ScSbTi4O11 (Cm, No. 8) was studied in r²SCAN (remark: doubtful: the cell and its end members may not have kept one structure), where its enthalpy of mixing ΔH_mix from the C2/m end members Sc2Ti4O11 and Sb2Ti4O11 equals 15.56 meV atom⁻¹.